orthorhombic Ca5Cu2Cd intermetallic (Fmmm, no. 69), strontium at the calcium position (9-fold site), 1 out of 20 / r²SCAN+SOC / density of states N(E) averaged over approximately E_F ± 0.4 eV: 0.659 states/eV per atom